formula; space group; case; observed; theory; remark; result
nickel cobalt sulfide; Fd3̄m, No. 227; -; -; PET-OMat-S (machine-learned potential); -; formation energy from the elements -0.47 eV/atom
TaVTeSe7; P1; -; -; PET-OMat-S (machine-learned potential); -; "Voigt–Reuss–Hill shear modulus 29.09 GPa; E_VRH 71.67 GPa; highest Gamma-point phonon wavenumber of the calculated cell 276.1 1/cm; enthalpy of mixing ΔH_mix from the P422 end members TaVTe₈ and TaVSe₈ -3.596 meV per atom"
anatase titania(1 1 0); -; 6.7 Å thick; TiO2 (anatase, I41/amd): electron affinity 3.9 eV; r2SCAN+rVV10; -; EA 4.18 eV
RhPtO₄ (rhodium platinum oxide); Cmmm, No. 65; (0 1 0) facet, 9.7 Å thick; -; PBE; -; workfunction 6.60 eV
Pd2GeSi; Pmc21; (010) surface, 12.6 Å film; -; optB86b-vdW; -; workfunction 4.54 eV
PdNiSi (palladium nickel silicide); P6̄2m, No. 189; (101̄0) facet, 10.6 Å thick; -; PET-OMat-S (machine-learned potential); -; surface energy per unit area 1.67 J/m2
aluminum oxide; R3m, No. 160; N_O (site 2 of 3), biaxial ε∥ = -2% on (0001), 8.33% N; undoped Al2O3 (phase not stated): band gap 9.0 eV (approximate); HSE06@PBE; -; "calculated widest gap in the density of states around EF 2.838 eV; calculated energy separation between the highest filled and lowest empty states 1.982 eV; cell spin magnetic moment 1 μB; maximum local spin moment 0.245 μB"
HfO2; Pca21; (100) surface, 7.8 Å film; HfO2 (phase not stated): band gap 5.6 eV (approximate, gate dielectric); PBEsol; -; calculated E_gap 4.12 eV
Y₂ZnSe₄ (yttrium zinc selenide); Fd3̄m, No. 227; Zr_Y, x_Zr = 25%; -; PBE; doubtful; "cell spin magnetic moment 0.377 μB; maximum local spin moment 0.141 μB"
wurtzite gallium(III) phosphide(112̄0); P6₃mc, No. 186; 9.7 Å thick; GaP (cubic, F-43m): electron affinity 4 eV; HSE06@PBE; -; EA 3.64 eV
monoclinic InGaO₃(0 0 1); -; 11.8 Å thick; -; PBEsol; -; "mean nearest-neighbour distance 1.896 Å; slab thickness d between the centres of the outermost atoms 10.86 Å; shortest interatomic contact 1.816 Å"
Al₃NO₃; R3̄m, No. 166; Va_O×, calculated in a cell of 28 atoms; -; PBE; -; "average outward displacement of the defect's nearest neighbors -0.032 Å; largest displacement of a host atom 0.133 Å"